DFT results

second transition state in the aqueous cleavage of the Si-N bond of SiH(OH)2-NHSiH3 (a cluster model of silicon nitride) by F⁻ with NH4⁺, 3 further explicit waters, etchant at 1 mol/L, its parts already together, associative path; at this point: H transfer
functional: ωB97M-V/SMD//B3LYP-D4
Si-N Wiberg bond order (bond to the leaving group): 0.49
intrinsic atomic orbital charge on the central Si: 1.63 e
intrinsic atomic orbital charge on the leaving N: -1.06 e

sixth transition state in the aqueous cleavage of the Si-N bond of Si(OSiH3)2(NH2)-NHSiH3 (a cluster model of silicon oxynitride) by F⁻ with NH4⁺, 3 further explicit waters, etchant at 1 mol/L, its parts already together, associative path; at this point: Si-N breaks
functional: ωB97M-V/SMD//B3LYP-D4
Si-N Wiberg bond order (bond to the leaving group): 0.09
intrinsic atomic orbital charge on the central Si: 1.86 e
intrinsic atomic orbital charge on the leaving N: -1.00 e

the first intermediate in the aqueous cleavage of the Si-N bond of SiF3-NHCH3 (a cluster model of SiCN) by water, 3 further explicit waters, in pure water, associative path; at this point: adduct
functional: ωB97M-V/SMD//B3LYP-D4
Si-N Wiberg bond order (bond to the leaving group): 0.78
intrinsic atomic orbital charge on the central Si: 1.98 e
intrinsic atomic orbital charge on the leaving N: -0.87 e
Si-O Wiberg bond order (new bond): 0.42

the second transition state in the aqueous cleavage of the Si-N bond of Si(NH2)F2-NHSiH3 (a cluster model of silicon nitride) by OH⁻ with N(CH3)4⁺, 3 further explicit waters, etchant at 1 mol/L, its parts already together, associative path; at this point: H transfer
functional: ωB97M-V/SMD//B3LYP-D4
Si-N Wiberg bond order (bond to the leaving group): 0.48
intrinsic atomic orbital charge on the central Si: 1.88 e
intrinsic atomic orbital charge on the leaving N: -1.05 e

the second transition state in the aqueous cleavage of the Si-N bond of Si(NH2)2F-N(SiH3)2 (a cluster model of silicon nitride) by H2PO4⁻, 3 further explicit waters, etchant at 1 mol/L, associative path; at this point: H transfer
functional: ωB97M-V/SMD//B3LYP-D4
Si-N Wiberg bond order (bond to the leaving group): 0.78
intrinsic atomic orbital charge on the central Si: 1.82 e
intrinsic atomic orbital charge on the leaving N: -1.30 e

second intermediate in the aqueous cleavage of the Si-N bond of SiF2-NH in the ring SiF2NH(SiH2NH) (a cluster model of silicon nitride) by HF, 3 further explicit waters, etchant at 1 mol/L, associative path; at this point: adduct
functional: ωB97M-V/SMD//B3LYP-D4
Si-N Wiberg bond order (bond to the leaving group): 0.40
intrinsic atomic orbital charge on the central Si: 1.97 e
intrinsic atomic orbital charge on the leaving N: -0.98 e

INT2, aqueous Si–N bond cleavage of silicon nitride cluster Si(NH2)F2–N(SiH3)2 by H3PO4 with H3O⁺, 3 further explicit waters, etchant at 1 mol/L, its parts already together, associative path; at this point: adduct
functional: ωB97M-V/SMD//B3LYP-D4
Si-N Wiberg bond order (bond to the leaving group): 0.64
intrinsic atomic orbital charge on the central Si: 1.86 e
intrinsic atomic orbital charge on the leaving N: -1.33 e

seventh transition state in the aqueous cleavage of the Si-N bond of Si(NHSiH3)2F-NHSiH3 (a cluster model of silicon nitride) by water (helped by H3PO4), 3 further explicit waters, etchant at 1 mol/L, associative path; at this point: Si-N breaks
functional: ωB97M-V/SMD//B3LYP-D4
Si-N Wiberg bond order (bond to the leaving group): 0.13
intrinsic atomic orbital charge on the central Si: 1.88 e
intrinsic atomic orbital charge on the leaving N: -1.01 e

second transition state (TS2) for breaking the Si-N bond of the Si3N4 model cluster SiF3-NHSi(OH)3 with H3PO4 in water, 3 further explicit waters, etchant at 1 mol/L, associative path; at this point: H transfer
functional: ωB97M-V/SMD//B3LYP-D4
Si-N Wiberg bond order (bond to the leaving group): 0.62
intrinsic atomic orbital charge on the central Si: 2.00 e
intrinsic atomic orbital charge on the leaving N: -1.10 e

second TS of Si-N bond breaking in the Si₃N₄ model cluster Si(NH2)2(OH)-NHSiH3 by F⁻ in aqueous solution, 2 further explicit waters, etchant at 1 mol/L, associative path; at this point: H transfer
functional: ωB97M-V/SMD//B3LYP-D4
Si-N Wiberg bond order (bond to the leaving group): 0.46
intrinsic atomic orbital charge on the central Si: 1.78 e
intrinsic atomic orbital charge on the leaving N: -1.03 e

first saddle point for H3O⁺ acid hydrolysis of the Si-N bond of Si(NH2)3-NH2, a cluster model of silicon nitride, in water, 6 further explicit waters, etchant at 1 mol/L, associative path; at this point: Si-O forms
functional: ωB97M-V/SMD//B3LYP-D4
Si-N Wiberg bond order (bond to the leaving group): 0.58
intrinsic atomic orbital charge on the central Si: 1.75 e
intrinsic atomic orbital charge on the leaving N: -0.79 e
Si-O Wiberg bond order (forming bond): 0.13

second intermediate in the aqueous cleavage of the Si-N bond of Si(OSiH3)2(NH2)-NHSiH3 (a cluster model of silicon oxynitride) by H2F3⁻, 3 further explicit waters, etchant at 1 mol/L, associative path; at this point: adduct
functional: ωB97M-V/SMD//B3LYP-D4
Si-N Wiberg bond order (bond to the leaving group): 0.58
intrinsic atomic orbital charge on the central Si: 1.87 e
intrinsic atomic orbital charge on the leaving N: -1.00 e
Si-F Wiberg bond order (new bond): 0.48

the third intermediate in the aqueous cleavage of the Si-N bond of Si(NHSiH3)(NH2)2-NH2 (a cluster model of silicon nitride) by acid hydrolysis with H3O⁺, 3 further explicit waters, etchant at 1 mol/L, associative path; at this point: adduct
functional: ωB97M-V/SMD//B3LYP-D4
Si-N Wiberg bond order (bond to the leaving group): 0.39
Si-O Wiberg bond order (new bond): 0.56

fourth transition state in the aqueous cleavage of the Si-N bond of Si(NH2)F2-NHSiH3 (a cluster model of silicon nitride) by H3PO4 with H3O⁺, 3 further explicit waters, etchant at 1 mol/L, its parts already together, associative path; at this point: H transfer
functional: ωB97M-V/SMD//B3LYP-D4
Si-N Wiberg bond order (bond to the leaving group): 0.47
intrinsic atomic orbital charge on the central Si: 1.89 e
intrinsic atomic orbital charge on the leaving N: -0.92 e

the first intermediate in the aqueous cleavage of the Si-N bond of SiF3-N(CH3)2 (a cluster model of SiCN) by OH⁻, 3 further explicit waters, etchant at 1 mol/L, associative path; at this point: adduct
functional: ωB97M-V/SMD//B3LYP-D4
Si-N Wiberg bond order (bond to the leaving group): 0.70
intrinsic atomic orbital charge on the central Si: 1.94 e
intrinsic atomic orbital charge on the leaving N: -0.70 e
Si-O Wiberg bond order (new bond): 0.69

SiF3-N(SiH3)2 + F⁻ in water, first intermediate of Si-N bond cleavage (cluster model of silicon nitride), 1 further explicit water, etchant at 1 mol/L, associative path; at this point: adduct
functional: ωB97M-V/SMD//B3LYP-D4
Si-N Wiberg bond order (bond to the leaving group): 0.73
intrinsic atomic orbital charge on the central Si: 2.00 e
intrinsic atomic orbital charge on the leaving N: -1.34 e

first transition state in the aqueous cleavage of the Si-N bond of SiCl(OH)2-NHSiH3 (a cluster model of nitride with leftover Cl) by OH⁻ with N(CH3)4⁺, 3 further explicit waters, etchant at 1 mol/L, its parts already together, associative path; at this point: Si-O forms and H transfer
functional: ωB97M-V/SMD//B3LYP-D4
Si-N Wiberg bond order (bond to the leaving group): 0.78
intrinsic atomic orbital charge on the central Si: 1.71 e
intrinsic atomic orbital charge on the leaving N: -1.20 e
Si-O Wiberg bond order (forming bond): 0.10

fourth intermediate in the aqueous cleavage of the Si-N bond of Si(NH2)3-N(CH3)SiH3 (a cluster model of SiCN) by water, 3 further explicit waters, in pure water, associative path; at this point: adduct
functional: ωB97M-V/SMD//B3LYP-D4
Si-N Wiberg bond order (bond to the leaving group): 0.43
intrinsic atomic orbital charge on the central Si: 1.71 e
intrinsic atomic orbital charge on the leaving N: -0.79 e

fourth intermediate in the aqueous cleavage of the Si-N bond of Si(NHSiH3)F2-NHSiH3 (a cluster model of silicon nitride) by two HF, 3 further explicit waters, etchant at 1 mol/L, its parts already together, associative path; at this point: adduct
functional: ωB97M-V/SMD//B3LYP-D4
Si-N Wiberg bond order (bond to the leaving group): 0.47
intrinsic atomic orbital charge on the central Si: 1.92 e
intrinsic atomic orbital charge on the leaving N: -0.92 e
Si-O Wiberg bond order (new bond): 0.45

fourth intermediate in the aqueous cleavage of the Si-N bond of Si(NH2)F2-NHSiH3 (a cluster model of silicon nitride) by H2F3⁻, 3 further explicit waters, etchant at 1 mol/L, associative path; at this point: adduct
functional: ωB97M-V/SMD//B3LYP-D4
Si-N Wiberg bond order (bond to the leaving group): 0.42
intrinsic atomic orbital charge on the central Si: 1.91 e
intrinsic atomic orbital charge on the leaving N: -0.93 e
Si-O Wiberg bond order (new bond): 0.60

the first transition state in the aqueous cleavage of the Si-N bond of SiH(OH)2-NHSiH3 (a cluster model of silicon nitride) by HF2⁻ with NH4⁺, 3 further explicit waters, etchant at 1 mol/L, its parts already together, associative path; at this point: Si-F forms
functional: ωB97M-V/SMD//B3LYP-D4
Si-N Wiberg bond order (bond to the leaving group): 0.79
intrinsic atomic orbital charge on the central Si: 1.61 e
intrinsic atomic orbital charge on the leaving N: -1.19 e
Si-F Wiberg bond order (forming bond): 0.19

fourth intermediate in the aqueous cleavage of the Si-N bond of Si(NHSiH3)(NH2)2-NHSiH3 (a cluster model of silicon nitride) by HF2⁻ with NH4⁺, 3 further explicit waters, etchant at 1 mol/L, its parts already together, associative path; at this point: adduct
functional: ωB97M-V/SMD//B3LYP-D4
Si-N Wiberg bond order (bond to the leaving group): 0.49
intrinsic atomic orbital charge on the central Si: 1.80 e
intrinsic atomic orbital charge on the leaving N: -0.98 e

second transition state (TS2) for breaking the Si-N bond of the Si3N4 model cluster Si(NH2)3-NH2 with HF in water, 2 further explicit waters, etchant at 1 mol/L, associative path; at this point: Si-N breaks
functional: ωB97M-V/SMD//B3LYP-D4
Si-N Wiberg bond order (bond to the leaving group): 0.11
intrinsic atomic orbital charge on the central Si: 1.83 e
intrinsic atomic orbital charge on the leaving N: -0.85 e

the third transition state in the aqueous cleavage of the Si-N bond of SiCl(OH)2-NHSiH3 (a cluster model of nitride with leftover Cl) by F⁻, 3 further explicit waters, etchant at 1 mol/L, associative path; at this point: Si-N breaks
functional: ωB97M-V/SMD//B3LYP-D4
Si-N Wiberg bond order (bond to the leaving group): 0.21
intrinsic atomic orbital charge on the central Si: 1.79 e
intrinsic atomic orbital charge on the leaving N: -0.99 e